Q: What does DFT-r2SCAN give for a neutral zinc vacancy defect (site 3 of 3) in tetragonal Ca2Zn4InGa3 in P-4m2 (30-atom cell, from the pure elements)?
A: The ΔE_f is 0.81 eV.

Task: estimate the DFT-r2SCAN result for a neutral gold vacancy defect in tetragonal Ca2PdAu in P4/mmm (32-atom cell, from the pure elements).
Answer: ΔE_f 1.39 eV

Q: What does DFT-HSE06 give for a neutral O interstitial in BaPdGa in P63/mmc (24-atom cell, from the pure elements) (remark: doubtful: it includes the strain energy of another functional's geometry)?
A: The ΔE_f is -3.75 eV.

Q: What does r²SCAN+rVV10 give for neutral carbon in an interstitial position in orthorhombic Mn2Fe3Ga3 in Pmmm (32-atom cell, from the pure elements)?
A: The ΔE_f is 0.50 eV.

Task: estimate the DFT-r2SCAN result for a neutral nitrogen vacancy defect (site 3 of 3) in monoclinic YSc3In2N6 in C2 (36-atom cell, from the pure elements).
Answer: ΔE_f 3.32 eV

Q: What does DFT-r2SCAN give for a neutral Te vacancy in a sheet of ZrSeTe (36-atom cell, from the pure elements)?
A: The ΔE_f is 2.27 eV.

Q: What does DFT-r2SCAN give for a neutral arsenic vacancy defect (site 3 of 4) in a sheet of silicon diarsenide (48-atom cell, As-rich)?
A: The ΔE_f is 2.20 eV.

Q: What does DFT-r2SCAN give for a neutral Ir-on-Zn antisite in SrIrCuZn in R3m (32-atom cell, from the pure elements)?
A: The ΔE_f is 0.12 eV.

Task: estimate the DFT-HSE06 result for a neutral lanthanum-on-copper antisite defect (9-fold site) in monoclinic La3Cu4Zn7 in C2/m (28-atom cell, from the pure elements) (remark: doubtful: it includes the strain energy of another functional's geometry).
Answer: ΔE_f 1.64 eV

Q: What does DFT-r2SCAN give for a neutral Ta-on-V antisite in TaVW4 in P4/mmm (24-atom cell, from the pure elements)?
A: The ΔE_f is 0.07 eV.

Q: What does DFT-PBEsol give for a neutral silicon-on-titanium antisite defect (site 1 of 2) in orthorhombic Ti2VSi3 in Amm2 (36-atom cell, from the pure elements)?
A: The ΔE_f is 0.64 eV.

Task: estimate the DFT-PBEsol result for neutral interstitial tellurium in triclinic ordered ReSe0.5Te1.5 in P-1 (36-atom cell, from the pure elements) (remark: doubtful: it includes the strain energy of another functional's geometry).
Answer: ΔE_f 2.69 eV